Task: estimate the r2SCAN result for the 237Np Mössbauer spectrum of CsMnNpCl6 (space group Imma).
Answer: Np Mössbauer isomer shift with respect to NpAl2 30 mm/s

Task: estimate the r²SCAN+rVV10 result for recoil-free γ-ray resonance absorption by neptunium-237 in rubidium yttrium neptunium sulfide Rb3YNp2S6 (space group #12).
Answer: Np Mössbauer isomer shift with respect to NpAl2 22 mm/s

Q: What does r2SCAN give for the 237Np Mössbauer spectrum of LaNpN3 (space group Imma)?
A: The Np Mössbauer isomer shift with respect to NpAl2 is -54 mm/s.

Q: What does r2SCAN give for recoil-free γ-ray resonance absorption by neptunium-237 in cesium uranium neptunium oxide CsUNpO6 (space group #74)?
A: The Np Mössbauer isomer shift with respect to NpAl2 is -38 mm/s.

Task: estimate the r2SCAN result for recoil-free γ-ray resonance absorption by neptunium-237 in copper neptunium selenide CuNpSe2 (space group #14).
Answer: Np Mössbauer isomer shift with respect to NpAl2 28 mm/s

Task: estimate the r2SCAN result for recoil-free γ-ray resonance absorption by neptunium-237 in cesium neptunium fluoride Cs2NpF8 (space group #139).
Answer: Np Mössbauer isomer shift with respect to NpAl2 -58 mm/s

Q: What does r2SCAN give for recoil-free γ-ray resonance absorption by neptunium-237 in europium magnesium neptunium oxide Eu2MgNpO6 (space group #12)?
A: The Np Mössbauer isomer shift with respect to NpAl2 is -41 mm/s.

Q: What does r²SCAN+rVV10 give for recoil-free γ-ray resonance absorption by neptunium-237 in NpBr2F (space group #160)?
A: The Np Mössbauer isomer shift with respect to NpAl2 is 34 mm/s.

Q: What does r²SCAN+rVV10 give for the 237Np Mössbauer spectrum of CsCuNpS3 (space group Cmcm)?
A: The Np Mössbauer isomer shift with respect to NpAl2 is 0.00 mm/s.

Task: estimate the r2SCAN result for recoil-free γ-ray resonance absorption by neptunium-237 in sodium barium neptunium chloride Na2BaNpCl8 (space group #10).
Answer: Np Mössbauer isomer shift with respect to NpAl2 -4 mm/s

Q: What does r²SCAN+rVV10 give for the 237Np Mössbauer spectrum of K3Tl2NpS6 (space group C2/m)?
A: The Np Mössbauer isomer shift with respect to NpAl2 is -6 mm/s.

Task: estimate the r2SCAN result for recoil-free γ-ray resonance absorption by neptunium-237 in neptunium plutonium nitride NpPu2N3 (space group #71).
Answer: Np Mössbauer isomer shift with respect to NpAl2 -5 mm/s

Q: What does r²SCAN+rVV10 give for recoil-free γ-ray resonance absorption by neptunium-237 in sodium lanthanum neptunium telluride Na4La3NpTe8 (space group #166)?
A: The Np Mössbauer isomer shift with respect to NpAl2 is 24 mm/s.

Task: estimate the r2SCAN result for recoil-free γ-ray resonance absorption by neptunium-237 in cesium barium neptunium oxide CsBa2NpO5 (space group #71).
Answer: Np Mössbauer isomer shift with respect to NpAl2 -37 mm/s

Q: What does r2SCAN give for the 237Np Mössbauer spectrum of Ce2NpN2Se2 (space group C2/m)?
A: The Np Mössbauer isomer shift with respect to NpAl2 is -3 mm/s.